free-standing HfO2 slab (parent phase: tetragonal P42/nmc, orientation: (112), cation layers: 8), planes indexed using lattice constants 3.6, 3.6, 5.2 Å, after adsorption of 1 NH3 on each face of the 36 Å² cell / one-shot HSE06 on r²SCAN+rVV10 orbitals and geometries (remark: this method missed its lab check; it may have no barrier to the lower form; sensitive to the arrangement of H; only metastable; the k-mesh can miss a band edge) / ionisation energy (from the bulk band edge, face with the higher vacuum level): 8.18 eV / ionisation energy (from the bulk band edge, face with the lower vacuum level): 8.10 eV
bilayer of HfSSe (S-Hf-Se from the bottom) on HfSSe (Se-Hf-S from the bottom) sliding from AcB CbA to AcB AcB stacking, anion positions in capital letters, lowest atomic plane first / optB86b-vdW (remark: not checked against measurements) / lattice constant (fixed at the lone layer's): 3.669 Å
H_i defect in amorphous In-Hf-Zn oxide, cation ratio In:Hf:Zn = 3:1:2, model 1 (145 atoms/cell) / HISS + transition-state theory with r²SCAN prefactors (remark: a learned potential made the glass; the activation energy is too high, to judge by measurements on In-Ga-Zn oxides) / log10 of the defect's diffusivity in cm²/s (charge +1, at 100 °C): -17.2 / log10 of the defect's diffusivity in cm²/s (charge +1, at 200 °C): -14.2 / log10 of the defect's diffusivity in cm²/s (charge +1, at 300 °C): -12.3 / log10 of the defect's diffusivity in cm²/s (charge +1, at 400 °C): -10.8
(CH3)2NNH2* dissociation to CH3N(CH2)NH2* + H* on C2H5/Ru(0001) with 4.9 C2H5 species/nm², surface cell area 1.02 nm² / RPBE//rev-vdW-DF2 (remark: the layer has a lower arrangement that the search missed; the search may have missed a lower arrangement of the layer; any barrier to entering the layer is left out) / energy of the transition state relative to the gas-phase reactant: 1.56 eV
amorphous mixed oxide of indium, gallium and zinc in the atomic proportions 1:3:2, Ga atom (bonded to 4 O; 2.60 Å from the defect) at interstitial H (charge -1; as H on metal; nearest metals Zn at 1.7 Å, Zn at 1.7 Å, Ga at 2.6 Å, Ga at 3.0 Å and Zn at 3.6 Å) / r2SCAN (remark: not checked against measurements; a learned potential made the glass; usually not the lowest form at this charge; without the cell's charged background, about 0.2 eV higher per unit of positive charge; with the core hole its sign may differ) / initial-state Ga 1s binding-energy shift (relative to its element's mean in the defect-free film): -0.19 eV / initial-state Ga 1s binding-energy shift (relative to the same atom without the defect): -0.13 eV
the gas-phase ligand exchange SnH3Cl + BH3 → SnH4 + BH2Cl / CCSD(T)//ωB97X-D3(BJ) (remark: not checked against measurements) / reaction enthalpy at 298 K: -13.6 kJ/mol
zinc-blende ZnS(110) slab bearing two intact H2S, one SH and one H for every three surface Zn atoms, band of the S-H stretch of hydrogen-bonded SH2 bonded to Zn (one mode per cell) at the reacting site before the step S-H* + SiMe3(NMe2) → S-SiMe3* + HNMe2, cell area 1.2 nm² / r²SCAN+rVV10 (remark: rough for a hydrogen-bonded group) / anharmonic wavenumber (Morse estimate): 2059 cm-1
amorphous Si3N4 surface with 4.3 F/nm² and 4.3 NH/nm², etch step (*N)SiF3 + ClF3(g) → *N(ClF2) + SiF4(g) (ClF3 breaking the last Si-N back bond; once the site has reacted with 2 HF), Si site, reactant r(Si-F) = 1.57, 1.58, 1.58 Å and r(Si-N) = 1.67 Å, rupture of the 1.67 Å bond, A_cell = 1.16 nm² / RPBE//r²SCAN+rVV10 (remark: not checked against measurements; its edge-sharing tetrahedra may be unusually reactive; one patch of a glass that a learned potential made; one site of one small amorphous model; the surface is metastable, as it has a lower form) / reaction energy (from the separated reactants to the separated products): -1.97 eV
COOH adsorbed on Mo(110) precovered with 2.9 (CH3)3CN per nm², 1.75 nm² cell / RPBE//rev-vdW-DF2 (remark: the same calculation in rev-vdW-DF2 missed its lab check on clean surfaces) / formation energy (against H2O(g), CH4(g) and H2(g)): 2.15 eV
ScAl in Pm-3m, Sn migration by the vacancy mechanism, starting from Sn on Sc's site and a vacancy of Sc, whose lowest pair has Sn moved to Al's site / RPBE on r²SCAN geometries (remark: not checked against measurements; may not be converged with the cell's size; the host rearranges differently round the pair and the lone vacancy) / solute-vacancy binding energy (positive if they attract): 0.52 eV
clean GaSb(110), reaction Te(C2H5)2(g) → TeC2H5* + C2H5* (dissociative adsorption; TeC2H5 goes to the Sb atom and C2H5 to the Ga atom) at two bonded surface atoms (bare Ga and bare Sb), 1.58 nm² cell / r²SCAN+rVV10 / Te-Sb distance at the transition state (a bond that the reaction forms): 3.57 Å / C-Ga distance at the transition state (a bond that the reaction forms): 2.32 Å / Te-C distance at the transition state (a bond that the reaction breaks): 2.91 Å / lower bound on the transition state's imaginary frequency: 270 cm-1
homogeneous gas reaction Ga(C2H5)3 + O → Ga(C2H4)(C2H5)2 + OH (abstraction by O) / ωB97X-D3(BJ) / reaction entropy at 298 K and 1 bar: 20.4 J/(mol K) / zero-point contribution to the reaction enthalpy: -9.5 kJ/mol
the aqueous cleavage of the Si-Si bond of Si(OH)2-Si on an edge of a ten-atom cage cut from silicon and capped with H, as on a (100) face (a cluster model of silicon) by F⁻ with NH4⁺, 3 further explicit waters, etchant at 1 mol/L, its parts already together, associative path / ωB97M-V/SMD//B3LYP-D4 (remark: this method missed its lab check) / Gibbs energy of the product complex relative to the separated reactants (25 °C): -65.9 kJ/mol
HBr/m-ZrO2(-111), hydroxylated (terminal OH: 2.3 nm⁻², bridging OH: 2.3 nm⁻², H2O: 2.3 nm⁻²), non-dissociative adsorption, θ = 0.75 nm⁻² / r²SCAN+rVV10 (remark: at best metastable, as a reacted form is lower in r2SCAN+rVV10) / deformation energy of the surface: 0.04 eV / deformation energy of the adsorbate: 0.00 eV / interaction energy of the deformed adsorbate and surface: -0.47 eV / nonlocal dispersion term of the adsorption energy: -0.19 eV / zero-point energy change on adsorption: 0.04 eV / highest harmonic wavenumber of the adsorbate: 2580 cm-1
amorphous gallium zinc oxide with an atomic Ga:Zn ratio of 1:5, O atom (bonded to 1 Ga and 3 Zn; 3.41 Å from the defect) at an O vacancy (charge 0; the missing O was bonded to 2 Ga and 1 Zn; nearest metals Ga at 1.6 Å, Ga at 1.8 Å, Zn at 2.5 Å, Zn at 3.0 Å and Zn at 3.4 Å) / r2SCAN (remark: such values missed their lab check; a learned potential made the glass) / quadrupole coupling C_Q of ¹⁷O: 2.82 MHz / field-gradient asymmetry η: 0.76
amorphous gallium zinc oxide with an atomic Ga:Zn ratio of 5:1, Zn atom (neighbours O at 1.97, 1.98, 2.12 and 2.17 Å; H at 1.72 Å; nearest metal Ga at 2.69 Å; 1.72 Å from the defect) at an O vacancy holding one H (charge -1; as H on metal; the missing O was bonded to 2 Ga and 1 Zn; nearest metals Ga at 1.6 Å, Ga at 1.6 Å, Zn at 2.3 Å, Ga at 2.9 Å and Ga at 3.1 Å) / r²SCAN ΔSCF (remark: not checked against measurements; a learned potential made the glass; metals trap two of the electrons; without the cell's charged background, about 0.2 eV higher per unit of positive charge) / core-level Zn 2p binding-energy shift (relative to its element's mean in the defect-free film): 0.20 eV
hydroxylated (001) surface of anatase TiO2 with 4.7 terminal OH groups per nm², intact adsorbed imidazole, adsorption density 0.78 nm⁻² / r²SCAN on r²SCAN+rVV10 geometries (remark: the real surface's full reconstruction is left out) / shift of the vacuum level by the adsorbate (relative to the adsorbate-free surface): -1.14 eV
cubic boron arsenide in F-43m, #216, interstitial Pt atom (Pt_i) / DD-RSH-CAM (remark: a lower state may be missing; this method missed its lab check on levels) / zero phonon line (electron capture at charge +1): 1.53 eV
single C adatom on clean NiAl(110) / transition-state theory on RPBE (remark: the same calculation in r2SCAN+rVV10 missed its lab check on barriers; the prefactor is assumed, and may be tenfold off) / rate per path of hopping in the easiest direction (25 °C): 2.9e-16 s⁻¹ / rate per path of hopping in the easiest direction (100 °C): 1.8e-10 s⁻¹ / rate per path of hopping in the easiest direction (250 °C): 0.00078 s⁻¹ / rate per path of hopping in the easiest direction (400 °C): 4.0 s⁻¹
cubic indium oxide, Ga-Zn pair (Ga_In–Zn_In), charge 0, spin 1/2, on the In site with 6 O at a mean 2.18 Å and the In site with 6 O at a mean 2.19 Å, about C1 symmetry, nucleus: In with 6 O at 2.13 to 2.31 Å, 2.31 Å from the atom with the most spin / DD-PBE0 on HSE06 geometries (remark: a lower, rearranged state exists) / quadrupole coupling eQVzz/h of ¹¹⁵In: 179 MHz / net spin on the atom (in its Voronoi cell): -0.005 electrons
the reaction H2O* → OH* + H* on Rh(111) precovered with 2.5 Me-amd per nm², 1.57 nm² cell, Me-amd: N,N'-dimethylacetamidinate / r²SCAN+rVV10//rev-vdW-DF2 (remark: not checked against measurements; the slab's lower magnetic state isn't used) / reaction energy (each species adsorbed separately): -0.17 eV
amorphous mixed oxide of indium, gallium and zinc in the atomic proportions 3:2:1, Ga atom (bonded to 4 O; 2.94 Å from the defect) at an O vacancy (charge +2; the missing O was bonded to 1 In and 2 Ga; nearest metals Ga at 1.7 Å, In at 2.4 Å, Ga at 2.9 Å, Ga at 3.0 Å and In at 3.4 Å) / r2SCAN (remark: not checked against measurements; a learned potential made the glass; includes a lasting rearrangement of the glass; without the cell's charged background, about 0.2 eV higher per unit of positive charge; with the core hole its sign may differ) / initial-state Ga 1s binding-energy shift (relative to its element's mean in the defect-free film): -0.11 eV / initial-state Ga 1s binding-energy shift (relative to the same atom without the defect): -0.03 eV
Si0.5Ge0.5(100)-(2×1), with one H on each dimer atom, then modified (added O: 3.3 per nm²), recoil ejection of SiO from the surface, kick along the outward normal to the group SiO as a whole with ligands that it shared with its neighbours, which has 3 Si-Ge and 1 O-Si bonds to the surface and whose Si lies 3.54 Å below the highest atom, 1.22 nm² cell at 0 K, one trajectory after a recoil of 14.81 eV / r²SCAN molecular dynamics / force pulling the SiO back (at 6.86 fs): 9.80 eV/Å / force pulling the SiO back (at 14.94 fs): 5.05 eV/Å / force pulling the SiO back (at 23.72 fs): 2.57 eV/Å / force pulling the SiO back (at 34.13 fs): 1.51 eV/Å / force pulling the SiO back (at 46.13 fs): 0.76 eV/Å / force pulling the SiO back (at 56.53 fs): 0.13 eV/Å
reaction HfCpCl3* → HfCpCl2* + Cl* on Hf/N-terminated HfN(100) / harmonic transition-state theory on r²SCAN+rVV10//rev-vdW-DF2 (remark: the same calculation in rev-vdW-DF2 missed its lab check on barriers) / log10 of the forward rate constant in s⁻¹ (200 °C): 9.3 / log10 of the forward rate constant in s⁻¹ (300 °C): 9.9 / log10 of the forward rate constant in s⁻¹ (400 °C): 10.3 / log10 of the backward rate constant in s⁻¹ (300 °C, per site at unit coverages): 7.8 / log10 of the reaction probability per collision from the gas (300 °C): 0.0
uncovered (110) face of tungsten, C atom (bonded to H and 2 C, and to W of the surface; C-C 1.48 to 1.49 Å, C-surface W 2.22 Å) of intact adsorbed Mo(C6H6)2, adsorption density 0.88 nm⁻² / RPBE ΔSCF on r²SCAN+rVV10 geometries (remark: its lab check passed, but had no case like this; partly dissociated, with a bond stretched by over 18%) / core-level C 1s binding energy (from the Fermi level, calibrated to one measured line): 283.66 eV
amorphous indium zinc oxide with an atomic In:Zn ratio of 1:2, O atom (neighbours Zn at 1.99 Å (which has 3 O), Zn at 2.01 Å (4 O), In at 2.14 Å (5 O), In at 2.19 Å (6 O); 3.48 Å from the defect) at an O vacancy (charge +2; the missing O was bonded to 2 In and 1 Zn; nearest metals In at 2.1 Å, Zn at 2.2 Å, In at 2.3 Å, Zn at 2.6 Å and Zn at 3.2 Å) / r2SCAN (remark: such values missed their lab check; a learned potential made the glass) / quadrupole coupling C_Q of ¹⁷O: -3.19 MHz / field-gradient asymmetry η: 0.80
amorphous In-Zn oxide (In:Zn = 2:1), Zn atom (bonded to 5 O; 3.85 Å from the defect) at an O vacancy holding two H (charge +2; as one H on metal and a hydroxyl; the missing O was bonded to 4 In; nearest metals In at 1.9 Å, In at 2.0 Å, In at 2.4 Å, In at 2.6 Å and In at 3.3 Å) / HSE06 on r²SCAN geometries (remark: such values missed their lab check; a learned potential made the glass; includes a lasting rearrangement of the glass) / quadrupole coupling C_Q of ⁶⁷Zn: -15.9 MHz
amorphous phase of Nb2O5, reaction Nb-O + H2 → Nb-H + H-O of one molecule with one Nb-O bond, at one 1.88 Å bond picked for a low transition state and for a low product, with the attacked Nb bonded to 5 O, and the leaving O to 2 Nb at an angle of 99° to the bond, at the transition state / r²SCAN+rVV10 (remark: a learned potential made the glass; reducing the cations instead may be far more favourable; the attacked bond doesn't fully break) / Bader charge of the attacked Nb: 2.68 e / Bader charge of the leaving O: -1.12 e / Bader charge of the molecule's attacking H: -0.35 e / Bader charge of the transferred H: 0.40 e
InGaZnO4 (amorphous), O atom (neighbours Ga at 1.84 Å (which has 4 O), Zn at 2.02 Å (4 O), In at 2.11 Å (5 O); 3.22 Å from the defect) at an O vacancy (charge +2; the missing O was bonded to 4 Zn; nearest metals Zn at 2.3 Å, Zn at 2.4 Å, Zn at 2.4 Å, Zn at 3.3 Å and Zn at 3.4 Å), 1 eV broadening, energies calibrated against the measured ZnO peak / r²SCAN with half a core hole (remark: not checked against measurements; a learned potential made the glass) / peak cross-section of the O K-edge absorption (1st of 3 peaks): 1.61 Mb / peak cross-section of the O K-edge absorption (2nd of 3 peaks): 0.61 Mb / peak cross-section of the O K-edge absorption (3rd of 3 peaks): 0.66 Mb
O_i defect in amorphous In-Ga-Zn oxide, cation ratio In:Ga:Zn = 2:3:1, site that relaxes to a peroxide ion in charge state 0, with one O bonded to Ga at 1.90 Å and In at 2.16 Å and the second O to Ga at 1.94 Å and Zn at 2.18 Å, EF = E_CBM, μ referenced to ½O2 / HISS (remark: a learned potential made the glass; not checked against measurements, and a related check on crystals missed; one site in one model) / formation energy (charge 0): 0.90 eV
gas-phase reaction MgCp(NMe2) → MgCp + NMe2 / PBE0-D3(BJ) (remark: not checked against measurements) / reaction entropy at 298 K and 1 bar: 155 J/(mol K)
amorphous indium zinc oxide with an atomic In:Zn ratio of 1:5, In atom (bonded to 5 O; 3.15 Å from the defect) at interstitial H (charge -1; as H on metal; nearest metals Zn at 1.6 Å, In at 1.9 Å, Zn at 2.2 Å, Zn at 3.1 Å and In at 3.2 Å) / LAK on r²SCAN geometries (remark: such values missed their lab check, which had only other elements; a learned potential made the glass; usually not the lowest form at this charge; includes a lasting rearrangement of the glass) / quadrupole coupling C_Q of ¹¹⁵In: -168 MHz